Q: What does PBEsol give for Sc substituting for Ru in L12 NbRu3 (space group Pm-3m) (1 in 24)?
A: The density of states within about 0.4 eV of the Fermi level is 1.091 states/eV per atom.

Q: What does AM05 give for a neutral vacancy on the Zn sublattice (VZn) (8-fold site) in Sr₃YZn₄ (space group P4/mmm) (supercell of 32 atoms)?
A: The density of states within about 0.4 eV of the Fermi level is 0.685 states/eV per atom.

Q: What does HSE12s give for Pt on the Ir site (PtIr) in IrMgP (space group P2₁/c) (Pt doping level: 25%)?
A: The density of states within about 0.4 eV of the Fermi level is 0.187 states/eV per atom.

Q: What does LDA give for As substituting for S in CoRh2S4 (space group Fd-3m) (12.5% As)?
A: The density of states within about 0.4 eV of the Fermi level is 0.543 states/eV per atom.

Task: estimate the r2SCAN+rVV10 result for a neutral vacancy on the Ta sublattice (VTa) in Se₃TaTeW (space group P-6m2) (supercell of 36 atoms).
Answer: density of states within about 0.4 eV of the Fermi level 0.315 states/eV per atom

Task: estimate the r2SCAN result for a neutral B interstitial (Bᵢ) in RhZn₄Zr₅ (space group P4/mmm) (supercell of 40 atoms).
Answer: density of states within about 0.4 eV of the Fermi level 0.488 states/eV per atom

Task: estimate the HSE06 result for Y3Cu2Ga7 (space group C2/m).
Answer: density of states within about 0.4 eV of the Fermi level 0.255 states/eV per atom

Q: What does r2SCAN+SOC give for AgCu₂Sc₄Zn (space group R-3m)?
A: The density of states within about 0.4 eV of the Fermi level is 0.754 states/eV per atom.

Task: estimate the HSE06 result for Zr on the Ti site (ZrTi) in Al₃Ti (space group C2/m) (1 out of 9).
Answer: density of states within about 0.4 eV of the Fermi level 0.367 states/eV per atom

Q: What does MS0 give for Mo on the Ta site (MoTa) in SiTaW (space group Pnma) (1 out of 8)?
A: The density of states within about 0.4 eV of the Fermi level is 0.584 states/eV per atom.

Q: What does r2SCAN give for neutral antisite W on the Zr sublattice (WZr) in C₆Ta₃WZr₂ (space group P-3m1) (supercell of 36 atoms) (remark: doubtful: the cells may differ in a second way, such as a distortion that only some of them made, so their differences needn't come from the stated change)?
A: The density of states within about 0.4 eV of the Fermi level is 0.282 states/eV per atom.

Q: What does PBEsol give for HfZrGe2 (space group R-3m)?
A: The density of states within about 0.4 eV of the Fermi level is 0.280 states/eV per atom.

Q: What does PBEsol give for a neutral vacancy on the Sn sublattice (VSn) (next to 12 Ag) in Ag₁₁CuSbSn₃ (space group Pmm2) (supercell of 32 atoms)?
A: The density of states within about 0.4 eV of the Fermi level is 0.287 states/eV per atom.

Q: What does HSE06 give for Pb on the Sn site (PbSn) (site 3 of 4) in La₂MgSn₉ (space group P4/mmm) (1 out of 18)?
A: The density of states within about 0.4 eV of the Fermi level is 0.426 states/eV per atom.

Task: estimate the r2SCAN+SOC result for Ga on the Al site (GaAl) in Al₂MgPt₉ (space group P4/mmm) (1 out of 8).
Answer: density of states within about 0.4 eV of the Fermi level 0.630 states/eV per atom

Q: What does HSE06 give for a neutral Pd-on-Mo antisite (next to 1 Mo and 11 Pd) in Mo3Pd13 (space group Amm2) (32-atom cell)?
A: The density of states within about 0.4 eV of the Fermi level is 0.615 states/eV per atom.

Q: What does HSE06 give for Cd substituting for Ga in Y3GaO (space group Cmcm) (1 in 6)?
A: The density of states within about 0.4 eV of the Fermi level is 0.502 states/eV per atom.

Q: What does r2SCAN give for Hf on the Ti site (HfTi) (next to 6 Ge, 4 Si, 2 Ti and 2 W) in Ge₄Si₄Ti₃W (space group P2) (1 out of 6)?
A: The density of states within about 0.4 eV of the Fermi level is 0.350 states/eV per atom.

Q: What does r2SCAN give for Cu on the Al site (CuAl) in MoSi2-type AlAu₂ (1 out of 9)?
A: The density of states within about 0.4 eV of the Fermi level is 0.233 states/eV per atom.

Q: What does PBEsol give for a neutral vacancy on the Ga sublattice (VGa) (site 3 of 3) in Cu₃Ga₄PdY₂ (space group P-4m2) (supercell of 30 atoms)?
A: The density of states within about 0.4 eV of the Fermi level is 0.504 states/eV per atom.

Task: estimate the HSE06 result for Cu on the Pd site (CuPd) in As₄NiPdSr₂ (space group Pm) (1 out of 4).
Answer: density of states within about 0.4 eV of the Fermi level 0.297 states/eV per atom

Task: estimate the HSE06 result for Zn on the Ni site (ZnNi) in CNi₃ (space group R-3c) (1 out of 24).
Answer: density of states within about 0.4 eV of the Fermi level 0.340 states/eV per atom

Task: estimate the LDA result for FeV₃ (space group Pm-3n).
Answer: density of states within about 0.4 eV of the Fermi level 0.890 states/eV per atom

Q: What does r2SCAN give for Fe₉NiPdPt (space group Amm2)?
A: The density of states within about 0.4 eV of the Fermi level is 0.841 states/eV per atom, the spin polarisation near the Fermi level is -69.35 % and the largest spin moment on one atom is 2.930 μB.